ordered Ge0.25Si0.75 [No. 115], Sr on the Si site (SrSi), ordered alloy, Wyckoff position 2g with 2 Si and 2 Ge neighbors at an average distance of 2.38 Å / DD-RSH-CAM (remark: this charge state isn't settled) / nearest-neighbour distance dNN of Sr (neighbour: Si), charge -2 2.89 Å / displacement of Sr from the lattice site in charge state -2 1.05 Å
diamond cubic Si [Fd-3m], Sr on Si's site / r2SCAN / nearest-neighbour distance dNN of Sr (neighbour: Si), charge -1 2.96 Å / displacement of Sr from the lattice site in charge state -1 1.20 Å